Mg2Ni3Zn (space group P63/mmc), (10-12) surface, no spin by r2SCAN → vacuum work function 3.87 eV
hcp Hf (10-11) surface (space group P63/mmc) by r2SCAN → vacuum work function 3.94 eV [observed: Hf (P63/mmc): work function = 3.53 eV (thermal work function, thermionic)]
ZrTi2C (space group Cmmm), (150) surface by r2SCAN → vacuum work function 3.84 eV
TbPd2Cu3 (20-21) surface (space group P6/mmm) by r2SCAN → vacuum work function 3.86 eV
HoCoGe3 (101) surface (space group Cmmm), spin-paired calculation by r2SCAN → vacuum work function 4.00 eV
MnNi6Ge (100) surface (space group P4/mmm) by r2SCAN → vacuum work function 4.60 eV
Sb3Te (112) surface (space group Cmcm) by r²SCAN+rVV10 → vacuum work function 4.42 eV
VPtAl (11-20) surface (space group P63/mmc) by r2SCAN → vacuum work function 4.72 eV
Hf4SiN2 (023) surface (space group Cmcm) by r2SCAN → vacuum work function 3.52 eV
Cu3Se2S (110) surface (space group Cmcm) by r2SCAN → vacuum work function 5.28 eV
TcCo2Ga4 (111) surface (space group P4/mmm) by r2SCAN → vacuum work function 4.24 eV
Heusler Co2MnSb (space group Fm-3m), (210) surface by r2SCAN → vacuum work function 4.12 eV
Ag2MoCl6 (11-20) surface (space group R-3) by r²SCAN+rVV10 → vacuum work function 6.29 eV
α-Ti (0001) surface (space group P63/mmc) by r2SCAN → vacuum work function 4.52 eV [observed: work function = 4.45 eV (hcp, (0001) face)]
SrPd2Sn4 (101) surface (space group Cmcm) by r²SCAN+rVV10 → vacuum work function 3.92 eV
Fe2CoSn3 (001) surface (space group Cmmm) by r2SCAN → vacuum work function 4.64 eV